Simulation summary

Task: estimate the DFT (LDA) result for orthorhombic SiC in Pmma.
Answer: mean density of states in a window of roughly ±0.2 eV centred on E_F 0.215 states/eV per atom

Task: estimate the DFT (LDA) result for trigonal ScGe2SbTe5 in P3m1.
Answer: reciprocal of the direction-averaged inverse hole effective mass 0.140 m_e

Q: What does CHGNet 0.3.0 (machine-learned potential) give for tetragonal KFeZr2O6 in P4/mmm (remark: without LO-TO splitting)?
A: The top zone-centre optical mode is 785 1/cm.

Task: estimate the LAK result for hexagonal FeRhGe in P-62m (shear strain of +6.75% between the [11-20] and [1-100] directions).
Answer: mean density of states in a window of roughly ±0.2 eV centred on E_F 0.478 states/eV per atom, spin polarization near the Fermi level -63.57 % and highest spin magnetic moment among all atomic sites 3.159 μ_B